{"compound": "zincblende GeSi", "space_group": "F-43m", "system": "Au-for-Ge substitution (Au_Ge), ordered approximant, net defect charge +1 e", "method": "HSE06", "remark": "rough, as its electronic state depends on the k-points; rough, as an atom is too loosely held to be harmonic; the force constants are rough", "on-site force constant of Au along the softest direction [eV/Å²]": 7.6, "on-site force constant of Au along the intermediate principal axis [eV/Å²]": 7.6, "Au self-force constant along the stiffest principal axis [eV/Å²]": 12.7}